Simulation summary

When a Li-for-Hg substitution (site 6 of 7) in Hg7Se3Te4 (space group Cm) (1 out of 21) is calculated with r²SCAN, the lattice constant a is 7.819 Å, the lattice constant b is 4.514 Å, the lattice constant c is 25.96 Å, the mean distance from the doped site to its 4 nearest neighbours is 2.688 Å and the change in volume per atom is -1.043 %.

We ran r²SCAN on a P-for-N substitution (next to 2 Fe) in Ac2FeN3 (space group Immm) (1 out of 18) and found that its lattice constant a is 3.919 Å, its lattice constant b is 3.955 Å, its lattice constant c is 13.18 Å, its mean distance from the doped site to its 2 nearest neighbours is 1.961 Å and its change in volume per atom is 3.629 %.

When a Pb-for-In substitution in In2Se (space group P63/mmc) (1 out of 16) is calculated with r²SCAN, the lattice constant a is 4.037 Å, the lattice constant c is 11.71 Å, the mean distance from the doped site to its 7 nearest neighbours is 3.265 Å and the change in volume per atom is -2.014 %.

We ran r²SCAN on a Nb-for-Sn substitution in ilmenite-type CdSnO3 (1 out of 8) and found that its lattice constant a is 5.489 Å, its lattice constant c is 15.06 Å, its mean distance from the doped site to its 6 nearest neighbours is 2.017 Å and its change in volume per atom is 0.774 %.

When a Sr-for-Ba substitution (10-fold site) in Ba4B2N4O (space group Cmce) (1 out of 16) is calculated with r²SCAN, the lattice constant a is 15.77 Å, the lattice constant b is 7.276 Å, the lattice constant c is 7.300 Å, the mean distance from the doped site to its 10 nearest neighbours is 2.911 Å and the change in volume per atom is -0.851 %.

We ran PBEsol on MgHgZnTe3 (space group Imm2) and found that its lattice constant a is 4.466 Å, its lattice constant b is 4.485 Å, its lattice constant c is 19.10 Å, its density is 5.843 g/cm³, its mean distance to the nearest neighbour is 2.719 Å and its mean distance from Hg to its 4 nearest neighbours is 2.806 Å.

We ran r²SCAN on an Al-for-Si substitution in SrCu3Si2 (space group P63/mmc) (1 out of 12) and found that its lattice constant a is 4.039 Å, its lattice constant c is 14.42 Å, its mean distance from the doped site to its 7 nearest neighbours is 2.527 Å and its change in volume per atom is 0.800 %.

When Sb substituting for P in Sr4PSe2 (space group P21/m) (1 in 4) is calculated with r²SCAN, the lattice constant a is 4.404 Å, the lattice constant b is 14.80 Å, the lattice constant c is 7.525 Å, the mean distance from the doped site to its 6 nearest neighbours is 3.367 Å and the change in volume per atom is 2.343 %.

We ran r²SCAN on a Ni-for-Ir substitution in Y5Ir3 (space group P63/mcm) (1 out of 12) and found that its lattice constant a is 8.297 Å, its lattice constant c is 6.255 Å, its mean distance from the doped site to its 11 nearest neighbours is 3.147 Å and its change in volume per atom is -0.148 %.

We ran r2SCAN+D3(BJ) on Te substituting for Se (site 3 of 3) in TiSe3 (space group P21/m) (1 in 24) and found that its lattice constant a is 5.337 Å, its lattice constant b is 3.556 Å, its lattice constant c is 9.272 Å, its mean distance from the doped site to its 4 nearest neighbours is 2.820 Å and its change in volume per atom is 1.148 %.

When a Si-for-Nb substitution in NbO (space group Pm-3m) (1 out of 12) is calculated with PBEsol, the lattice constant a is 4.187 Å, the mean distance from the doped site to its 4 nearest neighbours is 2.134 Å and the change in volume per atom is -0.318 %.

When vacancy-ordered double perovskite Rb2ZrCl6 (space group Fm-3m) is calculated with r²SCAN, the lattice constant a is 10.22 Å. When Rb2ZrCl6 (Fm-3m) is measured, a = 10.18 Å (K2PtCl6 type).